{"compound": "SiO2 on polar GaN surfaces", "system": "Ga dangling bond (backed by three N) (charge +1; 1.1 Å into the GaN from the interface at the Ga face (0001) of GaN; nearest its centre are Ga at 0.0 Å, N at 1.9 Å and N at 1.9 Å) in a stack", "method": "PBEsol on HSE06 geometries", "remark": "atoms' shifts narrowly missed their lab check; one small model of the interface", "defect-induced Ga 2p core-level binding energy shift (initial-state approximation, single atom at 2.9 Å from the defect centre, higher-valued of 2 groups there) [eV]": 0.69, "defect-induced Ga 2p BE shift in the initial-state approximation (one atom, 3.0 Å from the defect center) [eV]": 0.57, "defect-induced ΔEB(Ga 2p) (initial state, averaged over 5 atoms 3.2 Å from the defect center) [eV]": 0.48, "defect-induced Ga 2p BE shift in the initial-state approximation (one atom, 3.4 Å from the defect center) [eV]": 0.43, "defect-induced O 1s BE shift in the initial-state approximation (one atom, 3.4 Å from the defect center) [eV]": 0.53, "defect-induced N 1s BE shift in the initial-state approximation (one atom, 3.6 Å from the defect center) [eV]": 0.41}
{"compound": "monoclinic ZrO2", "system": "Ru-on-Zr substitution (Ru_Zr), net spin moment: 1 μB for charge -1, 0 μB for charge -2", "method": "HISS", "remark": "such values missed their lab check", "vertical PL energy, conduction band electron captured by the defect at q = -1 [eV]": 0.60, "vertical defect-to-conduction-band transition energy, initial charge -2 [eV]": 2.53}
{"compound": "an O vacancy near the interface of amorphous HfO2 on amorphous In3GaZn2O8", "system": "0.5 Å into the amorphous In3GaZn2O8 from interface 2, total charge 0, reaction: the O vacancy + H2 → 2 H on its cations", "method": "hybrid DFT (HSE06)", "remark": "one path at one site in one model; may include a change elsewhere in the stack; not checked against measurements", "transition-state energy relative to the isolated neutral site and gas-phase H2 [eV]": 1.90, "energy of the reaction-path end point relative to the neutral site and H2 at infinite separation [eV]": 0.72}
{"compound": "wurtzite InN", "space_group": "P6_3mc, No. 186", "system": "Cl-on-N substitution (Cl_N)", "method": "r²SCAN with HSE06 band edges", "remark": "a further charge may be stable; this method missed its lab check", "most positive stable charge state [e]": 2, "lowest stable charge state q [e]": 0.00}
{"compound": "trimethylindium adsorbed on clean MgO(100)", "system": "coverage 0.71 × 10¹⁴ cm⁻², molecular state", "method": "r²SCAN+rVV10", "remark": "not checked against measurements", "adsorption energy (negative if bound) [eV]": -1.31}
{"compound": "bare amorphous Al2O3", "system": "reaction Al(acnac)* + Hacnac(g) → Al(acnac)2* + H* (on O) (acnac = 4-iminopent-2-en-2-olate) at a top Al atom (originally bonded to 3 O), 1.11 nm² cell", "method": "HSE06-D3(BJ)//r²SCAN+rVV10", "remark": "not checked against measurements; a state may be metastable; crowded by its periodic images; one patch of a glass that a learned potential made", "reaction energy of the ligand uptake step [eV]": -2.01}
{"compound": "an O vacancy with 2 N in place of 2 O beside it near the interface of amorphous SiO2 on amorphous InGaZnO4 (model 2)", "system": "2.3 Å into the amorphous InGaZnO4 from interface 1", "method": "hybrid DFT (HSE06)", "remark": "one site in one model; its depth differs with its charge", "net magnetic moment (spin only) in charge state +2 [μB]": 0.00}
{"compound": "gas-phase dissociation GaH2(SiMe3)⁺ → GaH2⁺ + SiMe3", "method": "ωB97M-V//ωB97X-D3(BJ)", "remark": "not checked against measurements", "ΔE_diss(0 K) [eV]": 1.98}
{"compound": "a-HfO2 slab with 6.7 surface OH per nm²", "system": "(cyclopentadienyl)tris(dimethylamido)hafnium adsorbed on a full inhibitor layer of aniline (bound by aniline + OH* → C6H6N* + H2O; 4.2 per nm²), surface cell area 1.19 nm²", "method": "transition-state theory on rev-vdW-DF2//r²SCAN+rVV10", "remark": "not checked against measurements; one patch of a glass that a learned potential made; with estimated vibrations", "log10 of the rate coefficient for molecular desorption in s⁻¹ at 150 °C": 12.7}
{"compound": "thermal ALD of Al3Ti on Al-terminated Al3Ti(110) from Ti(N(CH3)2)3Cp, then AlI3, then H2", "system": "doses: 10 Pa for 2 s then 100 Pa for 10 s then 100 Pa for 10 s, with 5 s purges", "method": "a mean-field microkinetic model on RPBE//rev-vdW-DF2 (worse than guessing on published processes)", "remark": "this model missed its lab check; the model has no sink for the precursor's carbon, so any that stays limits growth; saturation is unsure, as dense layers rebuild the surface; etching; that may be false, as this functional puts deposition too far uphill; the amount may depend on the film's assumed reach", "net Al growth per cycle at 300 °C [atoms/nm²]": -11, "net Ti growth per cycle at 300 °C [atoms/nm²]": -3.8, "net Al growth per cycle at 400 °C [atoms/nm²]": -11, "net Ti growth per cycle at 400 °C [atoms/nm²]": -3.8}
{"compound": "the gas-phase dissociative electron attachment e⁻ + BCl3(PMe3) → BCl2(PMe3)⁻ + Cl", "method": "ωB97M-V//ωB97X-D3(BJ)", "remark": "not checked against measurements", "0 K thermochemical threshold energy [eV]": 4.52}
{"compound": "MnCp2 adsorbed on α-cristobalite SiO2(101) with 4.9 single silanols per nm²", "system": "coverage 0.61 × 10¹⁴ cm⁻², molecular state", "method": "r²SCAN+rVV10", "surface deformation energy [eV]": 0.15, "adsorbate preparation energy [eV]": 0.09, "adsorbate-surface interaction energy E_int at the adsorbed geometry [eV]": -1.10, "dispersion component of the adsorption energy from the nonlocal correlation functional [eV]": -0.45}
{"compound": "amorphous InGaZnO4 of low density (5.53 g/cm³)", "system": "In atom (bonded to 5 O; to 6 O without the defect; 2.42 Å from the defect) at an O vacancy (charge +2; the missing O was bonded to 3 In and 1 Ga; nearest metals Ga at 2.1 Å, In at 2.4 Å, In at 2.4 Å, In at 2.6 Å and In at 3.1 Å)", "method": "DFT (r2SCAN)", "remark": "not checked against measurements; a learned potential made the glass; without the cell's charged background, about 0.2 eV higher per unit of positive charge; with the core hole its sign may differ", "In 1s XPS binding energy shift (initial-state approximation) referenced to the mean of all In sites in the defect-free film [eV]": 0.49, "initial-state In 1s core-level binding energy shift relative to the same atom in the defect-free structure [eV]": 0.57}
{"compound": "hydroxylated rutile SnO2(110), with 4.7 terminal OH and 4.7 bridging OH per nm², after replacing 0.8 OH per nm² by F", "system": "reaction OH(surface) + 1/2 F2(g) → F(surface) + 1/2 O2(g) + 1/2 H2(g), 1.29 nm² cell", "method": "rev-vdW-DF2//r²SCAN+rVV10", "remark": "not checked against measurements; sensitive to the slab's thickness", "average reaction energy from zero to this coverage [eV]": -0.48}
{"compound": "Cu3Al", "space_group": "Pmmn, No. 59", "system": "Al interstitial (Al_i), cell chosen so that a < b", "method": "RPBE + defect scattering theory", "remark": "not checked against measurements; may not be converged with the cell's size; a host atom left its site as it relaxed; may depend on the cell's size; another form has nearly the same energy", "orientationally averaged specific residual resistivity (dilute limit) [μΩ cm per at.%]": 7.60}
{"compound": "W native oxide (a-WO3 model, OH coverage 4.1 nm⁻²) versus a-SiO2 (OH coverage 4.1 nm⁻²)", "system": "initial uptake of MoCl5 after the inhibitor butylphosphonic acid (100 Pa; a layer with a one-molecule gap in each cell wherever it stays), under 10 Pa of precursor", "method": "transition-state theory on optB88-vdW//r²SCAN+rVV10 (no better than guessing on published processes)", "remark": "r2SCAN+rVV10 missed its lab check on sticking probabilities; first steps on ideal surfaces, not a film's selectivity; one patch of a glass that a learned potential made; the slab has a lower form; this approach missed its lab check on selectivity; uptake on oxidised W is rough", "log10 of the uptake rate ratio, surface-oxidized W versus SiO2, 250 °C": -0.4}